DFT results

Calculations on the removal of one surface atom as SiCl(g) on partially Cl-substituted Si(111):H (one H per top Si atom, 0.9 H nm⁻² exchanged for Cl) (1.15 nm² surface cell) with RPBE//r2SCAN+rVV10 (remark: not checked against measurements; an upper bound) yield an E_removal (easiest site found, any ligands from the surface) of 5.21 eV.
With LAK on r2SCAN geometries, we obtain for an O atom (bonded to 2 Ga and 1 Zn; 3.69 Å from the defect) at interstitial H (charge -1; as H on metal; nearest metals Zn at 1.6 Å, Ga at 2.0 Å, Zn at 3.0 Å, Zn at 3.1 Å and In at 3.2 Å) in low-density amorphous InGaZnO4 (5.53 g/cm³) (remark: such values missed their lab check; a learned potential made the glass; usually not the lowest form at this charge) an electric quadrupole coupling constant C_Q of the O-17 nucleus of 3.71 MHz.
With RPBE, we obtain for interstitial H at the (112)[1-10] symmetric tilt grain boundary in C11b WSi2 (one solute atom per 0.82 nm²) (remark: not checked against measurements) a most negative segregation energy from an interstitial site in bulk WSi2 (negative if segregation is favoured) of -1.05 eV.
With r2SCAN with HSE06 band edges + a polaron self-interaction correction, we obtain for La on Si's site in ZrSiO4 (space group I41/amd) (remark: a charge may not be stable; such peaks were too low in GaN; this method missed its lab check on levels) an emission maximum assuming radiative electron capture by a center of charge 0 of 3.26 eV.
Calculations on one Cu atom on free-standing monolayer 1T-TiS2 with one S vacancy in the upper face with r2SCAN+rVV10 (remark: this method missed its lab check) yield an Eb at the lowest-energy site, relative to the free atom (positive = bound) of 3.44 eV, a transition-state energy for penetration relative to the free atom of -1.95 eV, an E_f at the lowest-energy site (μ_Cu = bulk Cu) of 0.69 eV, an energy relative to bulk Cu at the transition state for passing through of 2.19 eV, an energy at the global minimum site vs. adatom on the pristine sheet of 0.13 eV and an energy at the top of the pass-through path measured from the adatom state on the pristine monolayer of 1.63 eV.
With scalar-relativistic r2SCAN, we obtain for a free pair of neutral sodium and technetium atoms (lowest-energy state found, μ > 0 for Tc(δ+) polarity) a net electric dipole at a pair distance of 1.8 Å of -2.52 D, a net electric dipole at a pair distance of 2 Å of -2.43 D, a net electric dipole at a pair distance of 2.2 Å of -2.59 D and a net electric dipole at a pair distance of 2.4 Å of -2.86 D.
With r2SCAN ΔSCF on r2SCAN+rVV10 geometries, we obtain for a C atom (bonded to 3 H and N; one of 2 alike) of intact adsorbed SiMe3(NMe2) on amorphous HfO2 with 6.7 F per nm² (coverage 0.84 per nm²) (remark: not checked against measurements; one small patch, and a learned potential made the glass; the surface is metastable, as it has a lower form) a XPS chemical shift of C 1s with respect to C bonded to 3 H and one N in gaseous (dimethylamino)trimethylsilane of 0.23 eV, an initial-state term of the carbon 1s core-level shift (CLS), taking carbon bonded to 3 H and N in an isolated (CH₃)₃SiN(CH₃)₂ molecule as zero of 1.44 eV and a final-state contribution to the C 1s core-level shift relative to C bonded to 3 H and N in gas-phase SiMe3(NMe2) of -1.21 eV.
With B3LYP-D4/C-PCM with no outer waters, we obtain for [Au(OH)(H2O)](aq) (linear, spin multiplicity 1) a maximum harmonic frequency ω_max of 3784 cm⁻¹.
Calculations on the reaction Hf* + F* + C2H6(g) → Hf(C2H5)* + HF(g) at a top Hf atom (originally bonded to 6 F) on amorphous-state HfF4 (1.39 nm² surface cell) with rev-vdW-DF2//r2SCAN+rVV10 (remark: not checked against measurements; one site of one small amorphous model) yield a ligand uptake energy (negative = exothermic) of 2.25 eV.
Calculations on the elementary step CH2* + O* → CH* + OH* on Mo(110) with r2SCAN+rVV10//rev-vdW-DF2 (remark: not checked against measurements) yield a reaction energy for separately adsorbed reactants and products of 0.32 eV.
With harmonic transition-state theory on r2SCAN+rVV10//rev-vdW-DF2, we obtain for the elementary step *CH + *O → *C + *OH over Ni(111) (remark: the same calculation in rev-vdW-DF2 missed its lab check on barriers) a base-10 logarithm of the per-site forward rate constant in s⁻¹ at 200 °C and unit coverages of -4.6, a base-10 logarithm of the per-site forward rate constant in s⁻¹ at 300 °C and unit coverages of -1.4, a base-10 logarithm of the per-site forward rate constant in s⁻¹ at 400 °C and unit coverages of 0.8 and a log10 of the reverse rate coefficient in s⁻¹ per surface site at 300 °C, for unit coverages of the reacting species of 2.5.
With CCSD(T) with measured sublimation enthalpies and rev-vdW-DF2's formation energy of the solid, we obtain for the reaction 2 Ru(dmbd)(CO)3(g) + 3 SiCl4(g) + 4 H2(g) → Ru2Si3(s) + 4 CH3CCH(g) + 6 CO(g) + 12 HCl(g) (dmbd: 2,3-dimethylbutadiene) a ΔH(298 K) of reaction of 16.08 eV.
Calculations on the reaction CH* → C* + H* on Si-terminated tetragonal MoSi2(112) with optB88-vdW//rev-vdW-DF2 (remark: not checked against measurements; the surface itself rearranges) yield a reaction energy for separately adsorbed reactants and products of 0.90 eV.
With rev-vdW-DF2, we obtain for Ni(iPr-amd)2 adsorbed on Ni/Si-terminated NiSi(111) precovered with 2.6 H per nm² (1.54 nm² cell, iPr-amd: N,N'-diisopropylacetamidinate) (remark: this method missed its lab check on clean surfaces; the surface itself rearranges; the layer rearranges into a higher form than its reference, and a lower one may exist) an adsorption energy (negative values indicate binding) of -2.93 eV.
With transition-state theory on r2SCAN+rVV10, we obtain for the reaction Hf(MeCp)2Me(OMe) → C14H19HfO* + H* (by C-H scission; Hf(MeCp)2Me(OMe) = methoxo(methyl)bis(methylcyclopentadienyl)hafnium) at a full inhibitor layer of (dimethylamino)trimethylsilane (bound by SiMe3(NMe2) → SiC5H14N* + ½ H2; 1.9 per nm²), less one molecule per cell, on Ru (0001), bare (1.57 nm² supercell, gas pressure 10 Pa) (remark: not checked against measurements; an unconfirmed saddle; other bonds change too; the inhibitors move aside, over an unknown barrier; with estimated vibrations) a log10 of the reverse rate constant in s⁻¹ at 250 °C of 2.8 and a base-10 logarithm of the reactive sticking coefficient, 250 °C of 0.0.
With PBE0-D3(BJ)/SMD//B3LYP-D4, we obtain for the aqueous reaction HBr + InCl2(PH2)(H2O) → PH3 + InBrCl2(H2O) (undissociated molecules at 1 mol/L in pure water, no explicit solvent) (remark: checked against only a few measurements) a ΔG_rxn at 25 °C of -57.8 kJ/mol.
With r2SCAN+rVV10//rev-vdW-DF2, we obtain for the reaction Rh(cyclo[CH2CHCHCHCHCH])(EtCp)* → Rh(EtCp)* + cyclo[CH2CHCHCHCHCH]* on Rh(111) (remark: this method puts whole depositions too far uphill; the slab's lower magnetic state isn't used) a reaction energy for separately adsorbed reactants and products of -0.43 eV.
Calculations on antipolar orthorhombic (Pbca) ZrO2 with Y on 6.25% of the cation sites and compensating vacancies on 1.56% of the O sites (clamped to the polar phase's (001) plane at 0% biaxial strain, in its own lowest orientation, one quasi-random Zr30Y2O63 cell) with HSE06 on r2SCAN+rVV10 geometries (remark: not checked against measurements) yield a calculated band gap (counting any defect levels) of 4.9 eV.
With DFT-r2SCAN, we obtain for tetragonal Li2AuSn2 (space group I4_1/amd) a unit-cell edge length a of 4.581 Å and a unit-cell edge length c of 19.763 Å.
Calculations on an ordered monolayer of the carboxylic acid C9H18O2 (R-COOH → RCOO* + ½ H2, R = octyl) on bare Cu(100) (3.94 molecules per nm², 1 per cell) with r2SCAN+rVV10 on rev-vdW-DF2 geometries (remark: this kind of calculation missed its lab check; such changes were mostly too negative) yield a coating-induced work function change of -0.92 eV.
Calculations on the N-for-O substitution in amorphous Ga-Zn oxide with 1 Ga to every 5 Zn (on O site, pre-defect bond distances 1.84 Å to Ga and 1.96/2.06/2.15 Å to Zn) with DFT-r2SCAN (remark: a learned potential made the glass; not checked against measurements, and a related check on crystals missed; one site in one model) yield an ε(+/−) − Ev of 0.12 eV.
With DFT-r2SCAN, we obtain for a substitutional H on an O site in amorphous indium gallium oxide (In/Ga = 2/1) (charge: -1, H–Ga bond: 1.74 Å, H–In bond: 1.90 Å, nearest O to H: 2.63 Å) (remark: a learned potential made the glass; this method's wavenumbers just missed their lab check) a largest harmonic wavenumber of the hydrogen vibrations of 1474 cm⁻¹ and a Bader atomic charge of H of -0.49 e.
Calculations on Nb substituting for Mo in an isolated 2H-MoS2 monolayer biaxially compressed by 2% with rev-vdW-DF2 (remark: such values missed their lab check) yield an ε(0/−) − Ev of 0.47 eV, an Ec − ε(0/−) of 1.34 eV and a charge-state transition energy E(0/-1) on the absolute vacuum scale of -5.59 eV.
With r2SCAN-D4//ωB97X-D3(BJ), we obtain for the gas-phase silylation reaction IrCl3 + SiH4 → Ir(SiH3)Cl2 + HCl (remark: not checked against measurements; strong spin-orbit coupling is left out) a ΔHTS (T = 298 K, triplet, step 1/2, rel. to separated reactants) of -109.4 kJ/mol.